Crystal  System  Theory  Remark  Result
(101) surface of α-cristobalite SiO₂ with a single-silanol density of 4.9 nm⁻²  etch step (*O)2(*S)SiF + HF(g) → (*O)2SiF2 + *SH (HF breaking the Si-S back bond; S in place of one of the site's O neighbours), A_cell = 1.63 nm²  rev-vdW-DF2//r2SCAN+rVV10  r2SCAN+rVV10 missed its lab check on barriers; a higher saddle may lie on the way  activation barrier relative to the adsorbed reactants 1.56 eV; E(TS) − E(separated reactants) 0.89 eV; back-reaction barrier 0.86 eV
Si(001)-(2×1) with no spectator adsorbates around the reaction site  reaction Si2H5* → SiH(SiH3)* + H* (decomposition of an adsorbed fragment; the group's H moves to a surface Si atom that is two bonds from its site, and its Si atom bonds to a surface Si atom that is two bonds from its site) at the two atoms of one dimer (Si-Si2H5 and Si-H), in-plane supercell area 2.36 nm²  HSE06-D3(BJ)//r2SCAN+rVV10  r2SCAN+rVV10 missed its lab check on barriers; a bare dimer is flat rather than buckled in some state; a lower path may exist; its electronic state is in doubt; other bonds change too  barrier height 1.19 eV; reverse barrier height Eb,rev 1.70 eV
amorphous Ta₂O₅ with 4.7 OH/nm²  reaction Mo(C6H6)2 → Mo(C6H6)* + C6H6, in-plane cell area 1.27 nm²  HSE06-D3(BJ)//r2SCAN+rVV10  r2SCAN+rVV10 missed its lab check on barriers; a lower path may exist; a structure isn't fully relaxed; one patch of a glass that a learned potential made; the products lie above the transition state; the slab has a lower form  activation energy from the adsorbed state 2.00 eV; apparent barrier (transition state vs. separated reactants) 0.63 eV
hydroxylated monoclinic HfO2(-111), with 2.3 terminal OH and 2.3 bridging OH per nm²  reaction O-H* + HfCp(NMe2)3 → O-Hf(NMe2)3* + CpH (first ligand exchange), 1.31 nm² cell  r2SCAN+rVV10  this method missed its lab check on barriers; a higher saddle may lie on the way; a lower path may exist  activation barrier relative to the adsorbed state 0.70 eV; apparent activation energy (TS relative to the separated reactants) -0.56 eV; reverse reaction barrier relative to the adsorbed product state 2.59 eV; overall barrier height, largest energy difference between any state and a later, higher one, counting desorption 0.70 eV
Rh(111) + 6.0 Cl nm⁻² (terrace)  etch step *RhCl + *Cl → RhCl2(g) (the Rh is an adatom, and takes Cl from the terrace), 0.99 nm² slab cell  r2SCAN+rVV10  not checked against measurements; another form of the site takes a further ligand with no barrier; other bonds change too; r2SCAN+rVV10's magnetism here may be an artefact  ETS − EIS 0.86 eV
non-crystalline Si₃N₄ with 4.3 surface NH₂ and 4.3 surface NH per square nanometer  reaction iPrOH → OiPr* + H* (by O-H scission, opening one of the surface's Si-N bonds; iPrOH = isopropanol), in-plane cell area 1.16 nm²  rev-vdW-DF2//r2SCAN+rVV10  r2SCAN+rVV10 missed its lab check on barriers; its edge-sharing tetrahedra may be unusually reactive; one patch of a glass that a learned potential made; the slab has a lower form  activation energy from the adsorbed state 1.27 eV; apparent barrier (transition state vs. separated reactants) 0.42 eV
amorphous Al₂O₃ with 7.2 OH/nm²  reaction O-H* + HfCl4 → O-HfCl3* + HCl (first ligand exchange), in-plane supercell area 1.11 nm²  r2SCAN+rVV10  this method missed its lab check on barriers; one patch of a glass that a learned potential made; other bonds change too; the saddle may be that of another motion  activation barrier relative to the adsorbed state 0.89 eV; apparent activation energy (TS relative to the separated reactants) -1.69 eV; reverse barrier from an intermediate 0.09 eV; overall barrier height, largest energy difference between any state and a later, higher one, counting desorption 1.15 eV
bare TiN(100) surface  reaction SiMe3(OMe) → C4H11OSi* + H* (by C-H scission, with the H going to the surface's N; SiMe3(OMe) = methoxytrimethylsilane), in-plane cell area 1.16 nm²  optB88-vdW//r2SCAN+rVV10  r2SCAN+rVV10 missed its lab check on barriers  activation energy from the adsorbed state 1.09 eV; apparent barrier (transition state vs. separated reactants) 0.10 eV